DFT results

Crystal  Space group  Method  Shear modulus of elasticity [GPa]  Modulus of elasticity in tension [GPa]  Negative ratio of transverse to axial strain  Mass density [g/cm^3]  K [GPa]  Elastic anisotropy (universal index)  expt.
LaZn3Ge  Cmcm  r²SCAN  48.8  122  0.25  7.05  82.3  0.71  -
Zr5AlPb3  No. 193  r²SCAN  66.4  165  0.24  9.15  106  0.03  -
YIrB  No. 187  r²SCAN  36.9  103  0.39  9.74  149  0.31  -
Ti2Zn3Al3  No. 47  r²SCAN  86.4  208  0.20  5.19  116  0.06  -
TiNi2B4  Immm  r²SCAN  170  420  0.23  6.04  262  0.15  -
Zn2GeAs4  No. 62  r²SCAN  33.1  83.6  0.26  5.50  58.8  0.33  -
CsErZnSe3  Cmcm  r2SCAN+rVV10  20.3  49.8  0.23  5.73  28.8  1.0  density 5.66 g/cm³ (orthorhombic, 153 K, calculated from lattice parameters)
Ag7SbSe6  No. 146  r²SCAN  7.2  20.8  0.44  7.10  54.1  7.6  -